{"formula": "Ag₂ZnSiS₄", "sg": "No. 82", "xc": "LDA", "hole mass (harmonic mean over directions) [m_e]": 0.859}
{"formula": "BaCdF4", "sg": "Cmc21", "xc": "PBEsol", "hole mass (harmonic mean over directions) [m_e]": 2.155, "shear modulus (Hill average) [GPa]": 17.66, "Young's modulus (Hill average) [GPa]": 47.22, "Poisson's ratio (Hill average)": 0.337, "longitudinal speed of sound in a polycrystal [km/s]": 3.678}
{"formula": "Ti₂SnO₆", "sg": "No. 162", "xc": "TASK", "remark": "doubtful", "hole mass (harmonic mean over directions) [m_e]": 1.531}
{"formula": "Li₄HF₃", "sg": "No. 221", "xc": "r2SCAN+D4", "hole mass (harmonic mean over directions) [m_e]": 2.096}
{"formula": "CdZn4S5", "sg": "R3m", "xc": "LDA", "hole mass (harmonic mean over directions) [m_e]": 0.446}
{"formula": "Cd2Zn2SeTe3", "sg": "Pmm2", "xc": "PBEsol", "remark": "doubtful", "hole mass (harmonic mean over directions) [m_e]": 0.154}
{"formula": "Cu2NiSiO4", "sg": "P2/m", "xc": "vdW-DF-cx", "hole mass (harmonic mean over directions) [m_e]": 1.753, "largest spin moment on one atom [μB]": 1.500}
{"formula": "Mg₂Cd₄ZnSe₇", "sg": "No. 160", "xc": "r2SCAN", "hole mass (harmonic mean over directions) [m_e]": 0.410}
{"formula": "Ba₂MgAl₂O₆", "sg": "No. 166", "xc": "r2SCAN", "hole mass (harmonic mean over directions) [m_e]": 1.234, "highest zone-centre vibration of the computed cell [cm⁻¹]": 913.6}
{"formula": "CuBSSe", "sg": "No. 24", "xc": "PBEsol", "hole mass (harmonic mean over directions) [m_e]": 0.606, "shear modulus (Hill average) [GPa]": 57.99, "Young's modulus (Hill average) [GPa]": 148.7, "Poisson's ratio (Hill average)": 0.282, "longitudinal speed of sound in a polycrystal [km/s]": 6.112}
{"formula": "RbLiGeF6", "sg": "P312", "xc": "r2SCAN", "remark": "doubtful", "hole mass (harmonic mean over directions) [m_e]": 8.227}
{"formula": "Ag₃C₃N₃TeS₂", "sg": "No. 8", "xc": "r2SCAN", "hole mass (harmonic mean over directions) [m_e]": 0.651, "highest zone-centre vibration of the computed cell [cm⁻¹]": 2202, "energy of mixing from AgCNS and AgCNTe in the R3m structure [meV/atom]": 2.433}